Computed values

Nb₁₁W (Immm, No. 71) / PBEsol (remark: without LO-TO splitting) / highest zone-center phonon frequency 216 cm-1
SnMgSSe, free-standing 2D crystal, +1.5% biaxial strain in its plane / PBEsol (remark: without LO-TO splitting) / highest zone-center phonon frequency 417 cm-1
Zr₂I₅Br (Amm2, No. 38) / rVV10 (remark: without LO-TO splitting) / highest zone-center phonon frequency 204 cm-1
Zn₉Ni₂Au (P4/mmm, No. 123) / MACE-MPA-0 (machine-learned potential) (remark: without LO-TO splitting) / highest zone-center phonon frequency 191 cm-1
Sr2Rh2Ru (Immm) / PET-OMat-S (machine-learned potential) (remark: without LO-TO splitting) / highest zone-center phonon frequency 190 cm-1
Pt₄Co₄Al (I4/mmm, No. 139) / SevenNet-0 (machine-learned potential) (remark: without LO-TO splitting) / highest zone-center phonon frequency 308 cm-1
CsBrF₂ (P6₃/mmc, No. 194) / PBEsol (remark: without LO-TO splitting) / highest zone-center phonon frequency 502 cm-1
NbTaCr₂C₄ (R-3m, No. 166) / PET-OMat-S (machine-learned potential) (remark: without LO-TO splitting) / highest zone-center phonon frequency 652 cm-1